Calculated properties

RuZn2Ga [P21/m] | r²SCAN (remark: metallic, and in good metals electrons carry most of the heat) | bulk over shear modulus: 2.65 | longitudinal sound speed: 4.91 km/s | transverse sound speed: 2.46 km/s | mean sound speed: 2.76 km/s | Debye temperature: 342 K | minimum lattice thermal conductivity: 0.95 W/(m K)
Ca5Rh2Ag [I4/mcm] | r²SCAN (remark: metallic, and in good metals electrons carry most of the heat) | bulk over shear modulus: 2.14 | longitudinal sound speed: 3.83 km/s | transverse sound speed: 2.05 km/s | mean sound speed: 2.29 km/s | Debye temperature: 229 K | minimum lattice thermal conductivity: 0.50 W/(m K)
BaMgRuGa2 [P4/mmm] | r²SCAN (remark: metallic, and in good metals electrons carry most of the heat) | bulk over shear modulus: 1.83 | longitudinal sound speed: 4.60 km/s | transverse sound speed: 2.59 km/s | mean sound speed: 2.88 km/s | Debye temperature: 298 K | minimum lattice thermal conductivity: 0.66 W/(m K)
CaY3Pt8 [P3m1] | r²SCAN (remark: metallic, and in good metals electrons carry most of the heat) | bulk over shear modulus: 3.31 | longitudinal sound speed: 4.13 km/s | transverse sound speed: 1.92 km/s | mean sound speed: 2.16 km/s | Debye temperature: 242 K | minimum lattice thermal conductivity: 0.63 W/(m K)
Sr3Au2Ga4 [C2/m] | r²SCAN (remark: metallic, and in good metals electrons carry most of the heat) | bulk over shear modulus: 2.27 | longitudinal sound speed: 3.02 km/s | transverse sound speed: 1.59 km/s | mean sound speed: 1.78 km/s | Debye temperature: 180 K | minimum lattice thermal conductivity: 0.40 W/(m K)
LiLa2HO3 [Immm] | r²SCAN | bulk over shear modulus: 1.67 | longitudinal sound speed: 6.12 km/s | transverse sound speed: 3.53 km/s | mean sound speed: 3.92 km/s | Debye temperature: 504 K | minimum lattice thermal conductivity: 1.4 W/(m K)
C5H4N2O5Pb [P21/c] | r²SCAN+rVV10 | bulk over shear modulus: 1.98 | longitudinal sound speed: 3.47 km/s | transverse sound speed: 1.91 km/s | mean sound speed: 2.13 km/s | Debye temperature: 289 K | minimum lattice thermal conductivity: 0.84 W/(m K)
Ca6N2Te3 [R-3c] | r²SCAN+rVV10 | bulk over shear modulus: 1.46 | longitudinal sound speed: 4.97 km/s | transverse sound speed: 2.97 km/s | mean sound speed: 3.29 km/s | Debye temperature: 337 K | minimum lattice thermal conductivity: 0.72 W/(m K)
TiCoPdCu [P4mm] | r²SCAN (remark: metallic, and in good metals electrons carry most of the heat) | bulk over shear modulus: 2.44 | longitudinal sound speed: 5.46 km/s | transverse sound speed: 2.81 km/s | mean sound speed: 3.15 km/s | Debye temperature: 396 K | minimum lattice thermal conductivity: 1.1 W/(m K)
Mg2Al4Si5O18 [Cccm] | r²SCAN | bulk over shear modulus: 2.44 | longitudinal sound speed: 9.07 km/s | transverse sound speed: 4.67 km/s | mean sound speed: 5.23 km/s | Debye temperature: 655 K | minimum lattice thermal conductivity: 1.8 W/(m K)
V4Al2CN [P-3m1] | r²SCAN (remark: metallic, and in good metals electrons carry most of the heat) | bulk over shear modulus: 1.38 | longitudinal sound speed: 8.60 km/s | transverse sound speed: 5.23 km/s | mean sound speed: 5.77 km/s | Debye temperature: 758 K | minimum lattice thermal conductivity: 2.1 W/(m K)
ordered Cd0.2Zn0.8Se [R3m] | r²SCAN | bulk over shear modulus: 2.41 | longitudinal sound speed: 4.23 km/s | transverse sound speed: 2.19 km/s | mean sound speed: 2.45 km/s | Debye temperature: 253 K | minimum lattice thermal conductivity: 0.58 W/(m K)
K4SnSe4 [Pnma] | r²SCAN+rVV10 | bulk over shear modulus: 1.90 | longitudinal sound speed: 3.02 km/s | transverse sound speed: 1.68 km/s | mean sound speed: 1.87 km/s | Debye temperature: 172 K | minimum lattice thermal conductivity: 0.34 W/(m K)
FeV4O12 [P1] | r²SCAN+U | bulk over shear modulus: 1.74 | longitudinal sound speed: 5.08 km/s | transverse sound speed: 2.90 km/s | mean sound speed: 3.22 km/s | Debye temperature: 398 K | minimum lattice thermal conductivity: 1.0 W/(m K)
BiGaAsO6 [P-31c] | r²SCAN (remark: metallic, and in good metals electrons carry most of the heat) | bulk over shear modulus: 1.90 | longitudinal sound speed: 6.26 km/s | transverse sound speed: 3.48 km/s | mean sound speed: 3.88 km/s | Debye temperature: 513 K | minimum lattice thermal conductivity: 1.5 W/(m K)
IrPd2Zn4 [I4/mmm] | r²SCAN (remark: metallic, and in good metals electrons carry most of the heat) | bulk over shear modulus: 2.51 | longitudinal sound speed: 4.74 km/s | transverse sound speed: 2.42 km/s | mean sound speed: 2.71 km/s | Debye temperature: 326 K | minimum lattice thermal conductivity: 0.87 W/(m K)